Relaxed structures from a DFT study of interstitial O near the interface of amorphous HfO2 on amorphous Al2O3

They can include metastable forms and reference structures, such as a clean host or a free molecule. Learned potentials proposed many of the starting structures, and made any amorphous part.

A periodic cell (Al52Hf40O159, charge +1, net moment 1 μB), relaxed in HSE06:
251
Lattice="11 0 0 0 11 0 0 0 23.3476" pbc="T T T"
Al 7.752 5.75 0.034
Hf 1.274 9.596 0.028
O 0.786 4.627 0.101
Hf 0.014 6.637 0.201
O 2.425 0.308 0.265
Hf 4.798 2.338 0.421
O 9.704 3.097 0.521
O 3.919 5.534 0.481
O 6.864 7.189 0.676
Hf 8.203 1.816 0.794
Hf 4.419 10.133 0.984
O 9.697 8.019 1.136
Hf 7.887 8.909 1.097
O 4.277 7.956 1.349
O 1.232 8.03 1.391
O 8.482 10.916 1.437
O 1.109 2.133 1.592
O 7.549 5 1.652
Hf 5.397 5.817 1.915
O 6.151 9.85 1.894
O 4.373 1.139 1.953
O 5.121 3.756 1.97
O 0.63 10.601 1.964
Hf 0.083 3.863 2.148
O 10.408 5.807 2.097
O 3.005 10.019 2.451
O 7.051 1.746 2.579
Hf 2.39 0.981 2.747
O 10.872 10.098 2.871
Hf 10.595 7.881 3.03
Hf 2.882 8.005 3.037
O 1.679 4.329 3.081
O 8.284 8.946 3.156
O 3.891 6.29 3.275
Hf 7.337 10.868 3.398
O 9.562 3.483 3.522
Hf 8.339 5.185 3.479
O 6.55 6.406 3.578
Hf 5.369 2.678 3.723
O 1.309 7.016 3.737
O 3.55 1.883 4.161
O 9.358 6.846 4.22
O 1.301 0.863 4.416
O 7.094 3.875 4.39
O 8.971 0.469 4.465
O 4.536 4.286 4.604
Hf 2.588 5.204 4.613
Hf 7.429 7.915 4.776
O 3.317 8.677 4.803
O 6.374 9.74 4.819
O 10.813 8.902 4.904
O 6.5 1.484 5.116
Hf 8.472 2.406 5.07
Hf 10.809 10.91 5.358
O 1.936 3.524 5.598
Hf 5.677 5.557 5.729
O 7.721 5.977 5.761
O 5.761 7.583 5.94
O 4.188 0.275 6.104
Hf 2.615 1.611 6.106
O 10.284 1.951 6.129
O 10.052 5.039 6.137
O 1.308 6.028 6.104
Hf 10.518 7.158 6.136
Hf 4.645 9.292 6.063
O 8.601 8.546 6.224
O 3.778 5.926 6.452
O 1.409 10.942 6.752
O 8.126 3.113 6.899
O 4.388 2.812 7.022
Hf 0.655 4.119 7.034
Hf 5.667 1.224 7.217
O 9.922 10.542 7.334
O 0.903 8.172 7.35
O 7.756 0.778 7.514
Hf 8.431 5.045 7.5
O 6.275 4.977 7.574
Hf 7.932 9.795 7.573
Hf 2.525 6.934 7.72
O 5.884 10.105 7.711
O 1.596 2.366 7.826
O 3.673 8.686 7.838
O 9.565 6.878 7.881
Hf 9.476 1.736 8.059
O 10.082 3.75 8.406
O 1.505 5.29 8.436
Hf 0.649 9.928 8.354
O 3.878 0.768 8.678
Hf 4.901 3.989 8.691
O 6.02 2.307 8.968
O 4.119 5.865 9.325
O 10.989 0.755 9.354
O 8.391 9.218 9.366
Hf 4.282 9.901 9.433
O 8.39 5.423 9.545
Hf 2.228 1.63 9.628
O 3.176 3.486 9.693
O 2.128 10.32 9.742
O 2.213 7.273 9.927
Hf 9.431 7.298 9.877
O 10.988 8.663 9.913
O 8.906 2.134 9.984
O 5.788 8.429 10.019
Hf 2.186 5.201 10.324
Hf 9.584 4.01 10.526
O 5.838 10.905 10.456
O 0.778 3.767 10.572
O 5.612 3.944 10.812
Hf 5.607 1.846 10.912
Hf 4.546 7.109 10.881
O 10.521 6.021 11.02
Hf 7.252 9.578 11.067
O 3.624 8.919 11.226
Hf 10.188 0.822 11.298
O 3.712 1.478 11.252
Hf 1.511 8.862 11.343
O 8.365 7.837 11.49
O 1.282 1.428 11.583
O 8.245 0.251 11.774
O 3.208 5.939 12.018
O 6.143 6.454 12.026
O 10.162 2.673 12.125
O 8.249 4.402 12.058
Al 6.519 4.712 12.071
O 10.994 10.096 12.108
Al 0.864 3.149 12.238
Al 2.741 1.196 12.736
O 6.485 2.063 12.719
Al 10.738 6.248 12.775
O 1.107 7.426 12.825
Al 7.479 7.297 12.97
O 6.833 9.061 12.993
O 0.641 4.754 13.108
O 2.134 10.458 13.238
Al 8.131 1.306 13.339
O 2.24 2.893 13.362
O 4.268 0.629 13.631
O 9.059 6.315 13.569
Al 2.725 6.604 13.627
O 9.832 0.715 13.68
O 6.574 4.557 13.864
Al 0.346 10.659 13.872
Al 8.366 4.516 13.979
O 3.535 8.187 13.996
Al 5.64 1.519 14.205
O 8.638 2.786 14.307
Al 3.588 10.017 14.267
O 7.028 0.441 14.531
O 4.363 5.838 14.478
Al 1.518 4.089 14.674
O 6.741 7.287 14.73
Al 6.83 9.674 14.659
O 0.872 1.199 14.885
Al 10.232 2.107 14.909
Al 4.883 7.505 15.003
Al 5.37 4.577 15.127
O 1.937 5.841 15.074
O 10.818 9.631 15.208
O 5.172 9.488 15.295
O 5.233 2.756 15.421
O 10.839 3.804 15.359
O 8.227 9.153 15.609
O 8.428 5.185 15.795
O 3.11 10.859 15.779
Al 8.214 7.274 15.851
Al 2.193 1.371 16.032
O 2.411 3.215 15.984
O 9.981 7.066 16.194
O 9.673 1.204 16.319
Al 9.318 10.409 16.332
Al 10.257 5.183 16.439
Al 0.041 8.45 16.494
O 4.282 7.315 16.663
Al 2.291 6.278 16.8
O 5.842 4.873 16.866
Al 4.338 10.322 17.007
O 1.621 7.943 17.139
Al 5.527 2.381 17.194
Al 7.622 4.68 17.326
O 5.358 0.695 17.437
O 7.265 2.858 17.39
O 0.729 5.543 17.373
O 7.353 7.139 17.442
Al 8.542 1.665 17.549
O 10.346 9.701 17.624
O 8.013 10.998 17.566
O 2.469 1.582 17.746
Al 2.529 3.416 17.777
Al 5.613 7.608 17.768
O 9.604 4.397 17.948
O 3.181 5.186 17.901
O 5.479 9.314 18.009
O 2.943 10.119 18.2
O 4.4 3.169 18.405
Al 4.889 4.976 18.423
Al 6.795 10.33 18.609
Al 2.1 8.705 18.653
O 1.165 3.587 18.957
Al 0.149 5.088 19.04
O 9.187 2.047 19.12
O 7.625 5.146 19.067
O 5.324 6.575 19.13
Al 2.674 0.565 19.243
Al 8.023 7.011 19.204
Al 10.673 10.414 19.218
O 7.623 8.908 19.398
O 9.745 6.905 19.452
O 0.843 0.667 19.565
Al 8.83 3.845 19.56
O 0.679 9.03 19.662
O 3.045 7.965 19.919
O 6.697 0.479 20.05
O 1.096 6.272 20.06
Al 0.977 2.345 20.188
O 5.351 4.445 20.246
O 2.735 2.053 20.303
Al 3.956 3.275 20.423
Al 10.988 7.604 20.415
O 9.399 10.753 20.366
Al 8.273 1.28 20.492
O 3.789 10.728 20.506
O 10.249 4.253 20.561
O 7.838 3.027 20.802
Al 2.697 6.392 20.793
Al 5.808 6.094 20.89
O 7.298 7.039 20.926
Al 4.02 8.979 21.021
Al 7.238 8.772 21.098
Al 5.31 0.357 21.232
O 2.99 4.643 21.155
O 5.673 9.443 21.434
O 5.065 2.301 21.455
Al 6.421 3.514 21.602
O 4.428 7.019 21.613
O 0.528 2.486 21.918
O 0.076 8.146 22.125
Al 9.429 10.574 22.113
O 8.448 1.015 22.285
O 6.48 5.12 22.33
Al 10.389 3.915 22.36
O 8.279 9.277 22.431
O 2.068 6.548 22.561
O 3.199 9.011 22.687
O 9.427 5.575 22.781
O 10.976 10.868 22.765
Al 2.574 4.714 22.929
O 5.243 0.425 23.022
Al 1.541 1.809 23.229
O 2.958 2.978 23.234
Al 3.632 7.218 23.212
O 6.7 2.783 23.285

A periodic cell (Al52Hf40O159), relaxed in HSE06:
251
Lattice="11 0 0 0 11 0 0 0 23.3476" pbc="T T T"
Al 7.721 5.722 0.037
O 0.787 4.681 0.078
Hf 10.968 6.718 0.145
O 2.499 0.536 0.248
Hf 4.825 2.33 0.427
Hf 1.405 9.849 0.395
O 9.75 3.07 0.548
O 3.847 5.637 0.532
O 6.912 7.204 0.679
Hf 8.245 1.796 0.793
Hf 4.543 10.143 1.002
Hf 7.938 8.922 1.146
O 9.773 8.12 1.177
O 1.296 8 1.37
O 4.347 7.974 1.374
O 8.499 10.917 1.465
O 1.218 2.276 1.589
O 7.499 4.988 1.651
O 5.103 3.769 1.939
Hf 5.39 5.863 1.92
O 4.424 1.114 1.96
O 6.203 9.838 1.988
Hf 0.08 3.934 2.149
O 10.309 5.82 2.114
O 0.549 10.84 2.067
O 2.931 10.018 2.238
O 7.077 1.761 2.566
Hf 2.372 1.012 2.717
Hf 2.885 8.043 3.02
O 1.66 4.419 3.101
Hf 10.642 7.965 3.081
O 8.344 8.982 3.211
O 0.285 9.989 3.171
O 3.914 6.343 3.314
Hf 8.377 5.227 3.431
Hf 7.388 10.909 3.449
O 9.584 3.509 3.518
O 6.589 6.444 3.563
Hf 5.405 2.702 3.704
O 1.34 7.062 3.785
O 3.601 1.886 4.143
O 9.378 6.873 4.245
O 1.339 1.007 4.438
O 7.129 3.909 4.375
O 9.041 0.528 4.454
O 4.561 4.308 4.585
Hf 2.6 5.239 4.624
O 3.378 8.876 4.696
Hf 7.463 7.926 4.798
O 6.47 9.786 4.919
O 10.769 8.859 5.041
O 6.55 1.502 5.09
Hf 8.524 2.464 5.069
Hf 10.88 10.882 5.256
O 1.986 3.548 5.61
Hf 5.691 5.572 5.718
O 7.722 5.997 5.791
O 5.737 7.595 5.881
O 4.223 0.307 6.118
Hf 2.633 1.623 6.072
O 10.325 2.022 6.149
O 10.032 4.997 6.123
O 1.295 6.007 6.12
Hf 4.67 9.318 6.066
Hf 10.511 7.126 6.157
O 8.58 8.479 6.316
O 3.781 5.962 6.434
O 1.434 10.916 6.704
O 8.107 3.113 6.909
O 4.428 2.838 7.019
Hf 0.644 4.087 7.011
Hf 5.7 1.251 7.208
O 9.927 10.559 7.301
O 0.92 8.148 7.377
O 7.767 0.791 7.512
Hf 8.422 5.037 7.509
O 6.266 5.001 7.58
Hf 7.939 9.81 7.573
Hf 2.525 6.914 7.736
O 5.886 10.124 7.736
O 1.615 2.345 7.817
O 3.68 8.684 7.817
O 9.605 6.818 7.916
Hf 9.496 1.726 8.04
Hf 0.648 9.93 8.306
O 10.082 3.749 8.416
O 1.513 5.257 8.434
O 3.898 0.786 8.705
Hf 4.911 3.99 8.69
O 6.037 2.313 8.976
O 10.995 0.747 9.344
O 4.112 5.864 9.314
O 8.391 9.217 9.367
Hf 4.284 9.905 9.417
Hf 2.224 1.621 9.624
O 8.37 5.411 9.559
O 3.185 3.474 9.699
O 2.126 10.315 9.713
O 2.215 7.257 9.936
Hf 9.435 7.293 9.88
O 10.986 8.662 9.898
O 8.919 2.117 9.977
O 5.782 8.423 10.015
Hf 2.18 5.178 10.321
Hf 9.577 3.997 10.514
O 5.825 10.897 10.479
O 0.778 3.74 10.567
O 5.597 3.943 10.814
Hf 5.578 1.841 10.906
Hf 4.526 7.11 10.872
O 10.524 6.007 11.011
Hf 7.245 9.568 11.064
O 3.613 8.92 11.215
Hf 10.179 0.815 11.283
O 3.691 1.468 11.27
Hf 1.499 8.86 11.322
O 8.365 7.832 11.495
O 1.265 1.41 11.586
O 8.237 0.242 11.766
O 8.236 4.382 12.047
O 3.21 5.925 12.018
O 6.134 6.458 12.016
O 10.151 2.663 12.126
Al 6.513 4.718 12.054
O 10.976 10.082 12.099
Al 0.852 3.133 12.234
Al 2.72 1.179 12.746
O 6.458 2.04 12.711
Al 10.736 6.236 12.766
O 1.102 7.419 12.813
Al 7.47 7.29 12.968
O 6.826 9.055 12.993
O 0.641 4.743 13.093
O 2.113 10.443 13.235
Al 8.108 1.29 13.327
O 2.219 2.874 13.366
O 9.056 6.292 13.553
Al 2.72 6.595 13.62
O 4.235 0.62 13.662
O 9.811 0.698 13.677
O 6.564 4.563 13.844
Al 0.325 10.642 13.863
Al 8.354 4.5 13.956
O 3.519 8.179 13.998
Al 5.618 1.51 14.208
O 8.61 2.769 14.296
Al 3.559 10.002 14.277
O 7.01 0.432 14.526
O 4.353 5.847 14.486
Al 1.502 4.066 14.669
O 6.731 7.277 14.726
Al 6.814 9.668 14.658
O 0.848 1.175 14.89
Al 10.205 2.085 14.899
Al 4.872 7.511 15.013
Al 5.367 4.585 15.113
O 1.925 5.821 15.059
O 10.797 9.607 15.197
O 10.811 3.784 15.323
O 5.158 9.478 15.296
O 5.212 2.778 15.386
O 8.208 9.141 15.61
O 8.399 5.169 15.779
O 3.053 10.803 15.793
Al 8.187 7.264 15.861
Al 2.168 1.338 16.043
O 2.381 3.186 15.985
O 9.956 7.049 16.177
O 9.637 1.185 16.312
Al 9.306 10.391 16.326
Al 10.216 5.151 16.41
Al 0.021 8.429 16.486
O 4.288 7.337 16.676
Al 2.241 6.246 16.791
O 5.832 4.848 16.861
Al 4.324 10.312 17.014
O 1.6 7.916 17.137
Al 5.486 2.399 17.163
O 5.279 0.727 17.336
Al 7.617 4.613 17.306
O 0.692 5.494 17.327
O 7.236 2.814 17.371
O 7.323 7.139 17.447
Al 8.513 1.63 17.557
O 10.342 9.693 17.613
O 7.999 10.957 17.579
O 2.443 1.564 17.757
Al 2.511 3.399 17.778
Al 5.597 7.621 17.792
O 9.559 4.316 17.898
O 3.164 5.177 17.874
O 5.503 9.336 18.037
O 2.934 10.104 18.221
O 4.377 3.172 18.402
Al 4.872 4.972 18.418
Al 2.08 8.687 18.655
Al 6.873 10.243 18.68
O 1.133 3.57 18.941
Al 0.107 5.072 19
O 7.595 5.088 19.04
O 9.174 2.015 19.123
O 5.3 6.569 19.143
Al 7.998 6.927 19.191
Al 10.678 10.387 19.221
Al 2.667 0.562 19.261
O 9.739 6.747 19.274
O 7.669 8.826 19.445
O 0.835 0.65 19.584
Al 8.815 3.808 19.552
O 0.634 8.969 19.64
O 3.039 8 19.938
O 1.111 6.262 19.952
O 6.724 0.456 20.054
Al 0.954 2.343 20.188
O 2.715 2.072 20.31
O 5.343 4.436 20.254
Al 10.905 7.506 20.293
O 9.382 10.707 20.34
Al 8.3 1.252 20.518
Al 3.935 3.291 20.455
O 10.232 4.239 20.547
O 3.791 10.752 20.522
O 7.836 3.002 20.814
Al 2.658 6.437 20.776
Al 5.748 6.088 20.927
O 7.293 6.959 20.934
O 2.986 4.701 21.142
Al 7.232 8.693 21.144
Al 3.991 9.008 21.065
Al 5.331 0.349 21.224
O 5.675 9.425 21.391
O 5.061 2.286 21.453
Al 6.415 3.502 21.604
O 4.411 7.065 21.65
O 0.532 2.509 21.927
O 10.66 7.856 21.955
Al 9.466 10.473 22.082
O 8.569 0.985 22.292
Al 10.369 3.94 22.374
O 6.4 5.098 22.373
O 2.03 6.642 22.508
O 8.223 9.283 22.467
O 0.053 10.585 22.66
O 9.377 5.49 22.82
O 3.225 9.095 22.767
Al 2.57 4.823 22.922
O 5.334 0.405 23.014
Al 1.637 2.024 23.227
O 3.05 3.116 23.192
Al 3.579 7.305 23.243
O 6.727 2.746 23.272

A periodic cell (Al52Hf40O159), relaxed in HSE06:
251
Lattice="11 0 0 0 11 0 0 0 23.3476" pbc="T T T"
Hf 10.994 6.809 0.054
O 7.051 7.753 0.084
O 6.637 2.306 0.207
O 9.313 3.61 0.315
Hf 5.247 9.216 0.436
O 3.509 5.442 0.683
Hf 1.974 10.013 0.707
Hf 4.648 1.813 0.846
Hf 8.421 1.954 1.036
O 1.867 7.815 1.148
O 4.551 7.473 1.227
O 10.204 8.395 1.17
Hf 8.292 9.1 1.17
O 2.703 0.838 1.348
O 10.684 1.846 1.291
O 7.303 5.463 1.396
O 8.502 0.036 1.593
Hf 10.949 3.852 1.84
O 3.754 9.724 1.815
O 2.01 3.51 1.863
O 10.196 5.859 1.916
O 6.454 9.639 1.934
O 5.081 3.579 2.001
Hf 5.199 5.603 1.97
O 1.325 9.75 2.614
O 5.165 0.91 2.703
O 1.674 4.631 2.742
O 7.5 2.032 2.907
Hf 3.06 8.072 2.862
Hf 8.437 5.428 3.13
Hf 10.871 8.22 3.156
O 8.55 9.071 3.232
Hf 3.087 0.283 3.323
Hf 7.291 0.01 3.389
O 9.567 3.684 3.376
O 3.978 6.413 3.45
O 6.649 6.532 3.532
O 1.466 7.127 3.751
Hf 5.469 2.736 3.862
O 9.479 6.952 4.174
O 3.628 1.993 4.279
O 7.165 4.157 4.349
O 3.509 9.44 4.353
O 9.005 0.594 4.513
O 1.48 0.828 4.487
O 4.542 4.388 4.581
Hf 2.591 5.359 4.675
Hf 7.505 8.031 4.731
Hf 8.522 2.601 4.924
O 10.884 9.14 4.916
O 6.54 9.898 4.942
O 6.547 1.671 5.274
Hf 10.856 0.135 5.415
O 1.881 3.647 5.501
Hf 5.729 5.699 5.61
O 5.65 7.719 5.691
O 7.702 6.282 5.925
Hf 4.675 9.429 6.047
O 4.183 0.387 6.118
O 10.36 2.155 6.1
O 9.982 5.126 6.123
O 1.236 6.116 6.09
Hf 10.408 7.229 6.144
Hf 2.635 1.776 6.167
O 8.689 8.644 6.219
O 3.712 6.099 6.323
O 8.146 3.188 6.849
O 1.416 0.093 6.868
O 4.341 2.901 7.042
Hf 0.584 4.192 6.985
Hf 5.676 1.326 7.244
O 0.863 8.26 7.333
O 9.9 10.705 7.332
O 6.2 5.029 7.473
Hf 8.366 5.121 7.489
Hf 7.93 9.898 7.526
O 7.71 0.863 7.644
Hf 2.458 7.015 7.719
O 3.632 8.776 7.735
O 5.858 10.168 7.657
O 1.585 2.526 7.829
O 9.569 6.911 7.91
Hf 9.432 1.851 8.024
O 10.057 3.85 8.405
O 1.487 5.343 8.405
Hf 0.609 10.013 8.373
O 3.841 0.849 8.695
Hf 4.885 4.079 8.693
O 6.001 2.403 8.975
O 10.991 0.852 9.349
O 4.092 5.943 9.287
O 8.334 9.249 9.312
Hf 4.223 9.965 9.42
O 8.325 5.476 9.536
Hf 2.164 1.713 9.639
O 3.167 3.551 9.697
O 2.097 10.367 9.743
O 8.886 2.189 9.946
O 2.198 7.336 9.902
Hf 9.411 7.347 9.879
O 10.954 8.716 9.916
O 5.721 8.485 9.97
Hf 2.142 5.242 10.304
O 5.776 10.955 10.436
O 0.783 3.76 10.547
Hf 9.551 4.056 10.503
O 5.557 4.007 10.807
Hf 5.525 1.902 10.909
Hf 4.495 7.169 10.874
O 10.517 6.038 10.985
Hf 7.2 9.611 11.036
O 3.591 8.977 11.227
Hf 10.141 0.863 11.279
O 3.64 1.522 11.27
Hf 1.469 8.914 11.377
O 8.338 7.885 11.474
O 1.226 1.437 11.587
O 8.194 0.283 11.718
O 8.2 4.409 12.007
Al 6.487 4.785 12.033
O 3.18 5.96 12.001
O 6.113 6.525 11.985
O 10.115 2.712 12.086
O 10.923 10.119 12.086
Al 0.817 3.165 12.229
Al 2.675 1.191 12.749
O 6.394 2.037 12.703
Al 10.717 6.25 12.759
O 1.074 7.437 12.808
Al 7.46 7.325 12.967
O 6.813 9.086 12.967
O 0.602 4.753 13.083
O 2.062 10.432 13.19
Al 8.054 1.311 13.305
O 2.157 2.864 13.379
O 9.034 6.301 13.513
O 9.776 0.734 13.637
Al 2.725 6.575 13.649
O 4.162 0.623 13.678
O 6.552 4.656 13.806
Al 8.326 4.519 13.938
Al 0.269 10.653 13.862
O 3.48 8.178 14.004
Al 5.57 1.482 14.232
O 8.56 2.782 14.265
Al 3.499 9.988 14.267
O 6.994 0.424 14.483
O 4.334 5.901 14.519
Al 6.806 9.668 14.649
Al 1.456 4.005 14.695
O 6.734 7.316 14.727
O 0.782 1.131 14.933
Al 10.131 2.062 14.924
O 1.894 5.757 15.048
Al 5.39 4.653 15.117
Al 4.861 7.559 15.05
O 10.744 9.571 15.147
O 5.146 9.476 15.248
O 5.227 2.864 15.269
O 10.747 3.752 15.304
O 8.169 9.148 15.647
O 8.351 5.165 15.77
O 2.959 10.676 15.798
Al 8.165 7.261 15.905
O 2.306 3.105 16.009
Al 2.142 1.25 16.071
O 9.943 7.032 16.138
O 9.507 1.143 16.315
Al 10.118 5.101 16.394
Al 0.034 8.397 16.425
Al 9.275 10.351 16.37
O 4.379 7.495 16.737
O 5.853 4.934 16.847
Al 2.092 6.125 16.792
O 5.268 0.693 16.896
Al 5.48 2.357 16.996
Al 4.396 10.206 16.951
O 1.601 7.838 17.076
O 7.207 2.749 17.345
Al 7.579 4.554 17.327
O 0.577 5.412 17.312
O 7.39 7.14 17.527
Al 8.439 1.543 17.641
O 10.407 9.674 17.57
O 2.472 1.463 17.775
Al 2.59 3.303 17.8
O 8.06 10.836 17.775
O 9.441 4.247 17.881
O 3.108 5.178 17.852
Al 5.673 7.632 17.867
O 4.408 3.146 18.09
O 5.652 9.372 18.135
O 3.056 10.006 18.224
Al 4.792 4.892 18.432
Al 2.209 8.556 18.588
O 1.128 3.489 18.935
Al 0.045 4.966 18.974
Al 7.066 10.04 18.958
O 7.478 4.929 19.122
Al 10.833 10.347 19.144
O 9.104 1.935 19.21
O 5.451 6.522 19.186
Al 2.792 0.485 19.265
O 9.66 6.718 19.274
Al 7.91 6.779 19.314
O 0.74 8.894 19.538
O 0.967 0.573 19.626
Al 8.712 3.692 19.605
O 7.674 8.607 19.785
O 1.064 6.182 19.863
O 3.096 7.806 19.889
Al 1.082 2.283 20.201
O 4.763 4.466 20.229
Al 10.911 7.472 20.173
O 6.926 0.231 20.349
O 2.824 2.007 20.315
O 9.645 10.617 20.401
O 10.112 4.346 20.453
O 3.928 10.606 20.508
Al 8.52 1.108 20.747
Al 2.553 6.219 20.834
Al 5.575 5.877 20.942
Al 3.986 8.825 21.042
O 7.959 2.889 21.069
Al 3.797 3.205 21.123
O 7.241 6.69 21.163
Al 5.358 0.34 21.286
O 5.279 2.14 21.31
O 2.592 4.532 21.475
Al 7.302 8.453 21.544
O 4.247 6.831 21.749
O 5.67 9.159 21.653
O 0.306 2.52 21.801
O 10.552 8.141 21.782
Al 10.037 9.835 21.928
Al 6.54 3.154 21.996
Al 10.221 4.157 22.206
O 1.729 6.811 22.306
O 6.282 4.85 22.374
O 9.125 1.048 22.494
O 8.414 9.515 22.491
O 9.375 5.866 22.609
O 3.279 9.008 22.725
O 0.405 10.648 22.827
Al 10.814 1.325 22.971
O 3.477 2.855 22.983
Al 7.596 5.976 22.978
O 5.123 0.171 23.089
Al 2.441 4.264 23.282
O 0.633 4.698 23.331
Al 3.195 7.084 23.307
